## CoNiCaF₆ (#102)
r2SCAN+U and HSE06 results
wavenumber of the most intense infrared band: 406 cm⁻¹
maximum IR mode intensity: 796 km/mol
total integrated IR intensity: 2178 km/mol
maximum polar LO phonon wavenumber: 532 cm⁻¹

## CdCa₂As₂ (#36)
r²SCAN results
hole Fröhlich mass: 0.43 m₀
electron Fröhlich mass: 0.16 m₀

## Al₂Ge₂O₇ (#14), holes
HSE06+SOC results
max. power factor/τ (T = 300 K): 31 ×10¹⁰ W/(m K² s)
max. power factor/τ (T = 600 K): 44 ×10¹⁰ W/(m K² s)
max. power factor/τ (T = 900 K): 47 ×10¹⁰ W/(m K² s)

## BaLa2S4 (I-42d), at 600 K
r2SCAN+rVV10 results
lattice thermal conductivity κL in the a direction: 1.1 W m⁻¹ K⁻¹
LTC along the b-axis: 1.1 W m⁻¹ K⁻¹
c-axis lattice thermal conductivity: 1.1 W m⁻¹ K⁻¹

## KScTeSe (R3m), at 600 K
r2SCAN+rVV10 results
phononic part of the thermal conductivity: 1.8 W m⁻¹ K⁻¹
kL (no isotope scattering): 1.8 W m⁻¹ K⁻¹
phonon thermal conductivity for a grain size of 100 nm: 1.6 W m⁻¹ K⁻¹
phonon thermal diffusivity: 1.3 mm²/s
isochoric heat capacity Cv: 1.43 MJ/(m³ K)
anharmonic phonon line width in % of frequency (heat-capacity-weighted average): 4.2

## VGaZnO₄ (#12)
r2SCAN+U results
rms atomic displacement of zinc per Cartesian direction at 298 K: 0.072 Å
rms atomic displacement of gallium per Cartesian direction at 298 K: 0.064 Å
rms atomic displacement of vanadium per Cartesian direction at 298 K: 0.061 Å
rms atomic displacement of oxygen per Cartesian direction at 298 K: 0.070 Å

## AlSiSe (#166), holes
r2SCAN+SOC results
max. power factor/τ (T = 300 K): 7.0 ×10¹⁰ W/(m K² s)
max. power factor/τ (T = 600 K): 21 ×10¹⁰ W/(m K² s)
max. power factor/τ (T = 900 K): 37 ×10¹⁰ W/(m K² s)

## lithium hexafluorostannate (#136), at 300 K
r²SCAN results
50% quantile of the κL-weighted phonon frequency distribution: 66 cm⁻¹
90% quantile of the κL-weighted phonon frequency distribution: 214 cm⁻¹